DFT results

Ca<sub>2</sub>Mg<sub>2</sub>TaNbN<sub>6</sub> (space group P1), 2 + 2 superlattice; GGA-PBEsol; formation energy -1.21 eV per atom
RaN2 (space group C2/c); PET-MAD-S 1.6 (machine-learned potential); formation energy -0.47 eV per atom